Calculations on ZrCd2 (I41/amd) (-1.5% biaxial strain in the (001) plane) with r2SCAN meta-GGA yield an a-axis lattice constant of 4.307 Å, a length of lattice vector c of 27.36 Å, a mass per unit volume of 8.275 g/cm³, an average nearest-neighbour interatomic distance of 3.045 Å, a shortest Cd–neighbor distance in the first coordination shell of 3.045 Å and a first-shell Cd bond distance (max.) of 3.157 Å.